Computed values

Compound, Symmetry, Case, Method, Result
F6 Mg1 V1, "C2/m, monoclinic", "(100) plane strained biaxially by +2%, remaining dimensions unchanged", DFT-r2SCAN, average nearest-neighbor distance 1.827 angstrom; min. F–1NN distance 1.757 angstrom; longest center-to-vertex distance in the F coordination polyhedron 1.986 angstrom
ordered In0.5Ga0.5As, "R-3m, rhombohedral", "(11-20) plane strained biaxially by +1.5%, remaining dimensions unchanged", DFT-r2SCAN, average nearest-neighbor distance 2.728 angstrom; min. As–1NN distance 2.685 angstrom; longest center-to-vertex distance in the As coordination polyhedron 2.870 angstrom
Ca3 In2 O6, "I4/mmm, tetragonal", cell parameters taken from Sr3In2O6, DFT-HSE06, average nearest-neighbor distance 2.173 angstrom; average distance from the Ca site to the atoms in its nearest-neighbour shell 2.537 angstrom
Ag2 Cu7, "P-31m, trigonal", under +4.5% shear between [0001] and [1-100], DFT-r2SCAN, average nearest-neighbor distance 2.511 angstrom; min. Cu–1NN distance 2.445 angstrom; longest center-to-vertex distance in the Cu coordination polyhedron 2.734 angstrom
Se1 Sn3 Te2, "I4/mmm, tetragonal", cell parameters taken from Pb3SeTe2, DFT-PBEsol, average nearest-neighbor distance 3.102 angstrom; average of the 6 shortest interatomic distances from the Sn site 3.171 angstrom
C4 Si3, "C2/m, monoclinic", cell parameters taken from Ge3C4, DFT-r2SCAN, average nearest-neighbor distance 1.768 angstrom; average distance from the Si site to the atoms in its nearest-neighbour shell 1.959 angstrom
ordered In0.75Al0.25P0.75As0.25, "P3m1, trigonal", "(0001) plane strained biaxially by -2.25%, remaining dimensions unchanged", DFT-HSE06, average nearest-neighbor distance 2.461 angstrom; min. Al–1NN distance 2.351 angstrom; longest center-to-vertex distance in the Al coordination polyhedron 2.427 angstrom
Bi1 Cu2, "P6_3/mmc, hexagonal", cell parameters taken from Cu2In, DFT-r2SCAN, average nearest-neighbor distance 2.582 angstrom; average of the 11 shortest interatomic distances from the Bi site 2.744 angstrom
Ni5 Sn2, "P4/mmm, tetragonal", cell parameters taken from Pt5Sn2, DFT-PBEsol, average nearest-neighbor distance 2.702 angstrom; average distance from the Ni site to the atoms in its nearest-neighbour shell 2.759 angstrom
N, "R-3c, rhombohedral", at a pressure of 2 GPa, HSE06+D3, average nearest-neighbor distance 1.101 angstrom; min. N–1NN distance 1.101 angstrom; longest center-to-vertex distance in the N coordination polyhedron 1.101 angstrom
WZ AlAs, -, "[0001] axis strained by +2%, remaining dimensions unchanged", DFT-PBEsol, average nearest-neighbor distance 2.469 angstrom; min. Al–1NN distance 2.469 angstrom; longest center-to-vertex distance in the Al coordination polyhedron 2.499 angstrom
Ge2 In1 Mg1 Pd8 Pt2, "I4/mmm, tetragonal", "(001) plane strained biaxially by +3.6%, remaining dimensions unchanged", DFT-r2SCAN, average nearest-neighbor distance 2.648 angstrom; min. In–1NN distance 2.887 angstrom; longest center-to-vertex distance in the In coordination polyhedron 2.930 angstrom
W2Mo2Ni, P1, "+1.5% biaxial strain in the (001) plane, other dimensions held", DFT-r2SCAN, average nearest-neighbor distance 2.672 angstrom; min. W–1NN distance 2.669 angstrom; longest center-to-vertex distance in the W coordination polyhedron 3.252 angstrom
Cl2 Sr1, "Pnnm, orthorhombic", cell parameters taken from CaCl2, DFT-PBEsol, average nearest-neighbor distance 2.778 angstrom; average of the 6 shortest interatomic distances from the Sr site 2.781 angstrom
KBiSn2O6, R3, on the lattice of KBiTi2O6, DFT-HSE06, average nearest-neighbor distance 2.075 angstrom; average distance from the Sn site to the atoms in its nearest-neighbour shell 2.003 angstrom
ZrGeO4, R-3m, on the lattice of ZrHfO4, DFT-r2SCAN, average nearest-neighbor distance 2.148 angstrom; average of the 8 shortest interatomic distances from the Ge site 2.153 angstrom